- SrGe2 [Pnma]: LDA (remark: doubtful: it includes the strain energy of another functional's geometry) energy of formation -0.50 eV/atom
- Cs4Sn3PbBr12 [I4/m]: r²SCAN energy of formation -1.50 eV/atom
- Cs2IrCl4IBr [I4mm]: r²SCAN energy of formation -1.36 eV/atom
- La6SbBi5 [C2/m]: r2SCAN+D4 (remark: doubtful: it includes the strain energy of another functional's geometry) energy of formation -1.35 eV/atom
- BaMg6Au4 [P-6m2]: HSE06 (remark: doubtful: it includes the strain energy of another functional's geometry) energy of formation -0.54 eV/atom
- Hf3Pd2CuZn3 [P-62m]: PBEsol energy of formation -0.47 eV/atom
- Ba2MgCd [P4/mmm]: HSE06 energy of formation -0.19 eV/atom
- Cs2TlMnCl6 [Fm-3m]: HSE06 (remark: doubtful: it includes the strain energy of another functional's geometry) energy of formation -1.58 eV/atom